DFT results

Calculations on ScBiSeTe$_2$ [No. 166] with rVV10 (remark: without LO-TO splitting) yield a highest zone-center phonon of 224 cm⁻¹.
Calculations on Mg2Zn3SSe4 [R3m] with HSE06 (remark: without LO-TO splitting) yield a highest zone-center phonon of 337 cm⁻¹.
With MACE-MPA-0 (machine-learned potential), we obtain for AgAu$_4$Ni [No. 123] (sheared by +1.5% between the [100] and [001] axes) (remark: without LO-TO splitting) a highest zone-center phonon of 179 cm⁻¹.
With PBEsol, we obtain for Zn$_2$ZrY [No. 38] (remark: without LO-TO splitting) a highest zone-center phonon of 216 cm⁻¹.
With PET-OMAD-S (machine-learned potential), we obtain for Ga$_2$Sr$_3$As$_4$ [No. 12] (remark: without LO-TO splitting) a highest zone-center phonon of 248 cm⁻¹.
Calculations on ordered AgIn$_{0.5}$Al$_{0.5}$Te$_2$ [No. 82] with PET-OMat-S+D3(BJ) (machine-learned potential) (remark: without LO-TO splitting) yield a highest zone-center phonon of 304 cm⁻¹.
With LDA, we obtain for InAsO4 [I41/a] (remark: without LO-TO splitting) a highest zone-center phonon of 753 cm⁻¹.
With PBEsol, we obtain for MgCaRb$_2$F$_6$ [No. 225] (under 4.5 GPa) (remark: without LO-TO splitting) a highest zone-center phonon of 520 cm⁻¹.
Calculations on SrSb$_2$Sc$_2$O$_7$ [No. 155] with r2SCAN+D3(BJ) (remark: without LO-TO splitting) yield a highest zone-center phonon of 820 cm⁻¹.
Calculations on ordered YFe$_2$Si$_{1.5}$Ge$_{0.5}$ [No. 38] with r²SCAN (remark: without LO-TO splitting) yield a highest zone-center phonon of 434 cm⁻¹.
With r²SCAN, we obtain for SnPb$_3$STe$_3$ [No. 160] (remark: without LO-TO splitting) a highest zone-center phonon of 184 cm⁻¹.
Calculations on Cd$_3$PbS$_4$ [No. 8] (under biaxial strain of +3% in the (100) plane) with MACE-MPA-0 (machine-learned potential) (remark: without LO-TO splitting) yield a highest zone-center phonon of 264 cm⁻¹.
With PBEsol, we obtain for AgCa$_2$As [No. 225] (remark: without LO-TO splitting) a highest zone-center phonon of 188 cm⁻¹.
Calculations on Cu$_2$LiAu [No. 123] with HISS (remark: without LO-TO splitting) yield a highest zone-center phonon of 384 cm⁻¹.
Calculations on Bi$_3$SbS$_4$Br$_4$ [No. 1] with rVV10 (remark: without LO-TO splitting) yield a highest zone-center phonon of 291 cm⁻¹.
With SevenNet-l3i5 (machine-learned potential), we obtain for IrKTe$_2$ [No. 164] (remark: without LO-TO splitting) a highest zone-center phonon of 151 cm⁻¹.